hybrid DFT (HSE06) predicts that Ni$_{3}$IrY$_{2}$ (R-3m) has a density of states within about 0.2 eV of the Fermi energy of 0.648 states/eV per atom, a VRH shear modulus G of 43.44 GPa, a Young's modulus (Voigt–Reuss–Hill average) of 118.5 GPa, an elastic stiffness coefficient c$_{11}$ of 209.9 GPa, an elastic stiffness coefficient c$_{12}$ of 126.3 GPa and an elastic stiffness coefficient c$_{13}$ of 104.2 GPa. LAK gives InVTiC (P6$_{3}$mc) a density of states within about 0.2 eV of the Fermi energy of 0.640 states/eV per atom. r²SCAN-L predicts that Al$_{2}$InZr (P4/mmm) has a density of states within about 0.2 eV of the Fermi energy of 0.513 states/eV per atom. TM gives HfZn2 (P6/mmm) a density of states within about 0.2 eV of the Fermi energy of 0.622 states/eV per atom and an average v$_{F}$ of 4.638 10⁵ m/s.